Computed values

| crystal | symmetry | system | functional | remark | average electron effective mass [m_0] | experimental value |
|---|---|---|---|---|---|---|
| PbCdSSe | P3m1 | -0.5% uniaxial strain along [11-20] | PBE | doubtful | 0.28 | - |
| perovskite BaZrS3 | - | -1.5% biaxial strain in the (010) plane | PBE | - | 0.27 | - |
| SnSi2O6 | C2 | +1.6% biaxial strain in the (001) plane | GLLB-SC | - | 0.65 | - |
| Pb2ZrSnO6 | P4/mmm | - | PBE | - | 0.28 | - |
| GeSiN2O | Cc | -1% uniaxial strain along [010] | PBEsol | - | 0.43 | - |
| InAlO3 | Cm | +1.6% biaxial strain in the (010) plane | PBEsol | - | 0.25 | - |
| monoclinic HfO2 | - | -1.5% biaxial strain in the (100) plane | PBEsol | - | 1.46 | - |
| h-BN | P63/mmc | +2% biaxial strain in the (0001) plane | GLLB-SC | - | 0.67 | - |
| SnSi3S8 | C2 | +5.4% shear strain between [010] and [001] | PW91 | - | 0.63 | - |
| rock-salt CsBr | Fm-3m | - | PBE+D3 | - | 0.40 | - |
| ZnO | F-43m | +5.4% shear strain between [001] and [110] | LDA | - | 0.12 | unstrained ZnO (P63mc): electron mass 0.24 m_e (298 K) |
| Sr2HfTiO6 | P4/mmm | -0.5% uniaxial strain along [100] | PBE+U | - | 0.64 | - |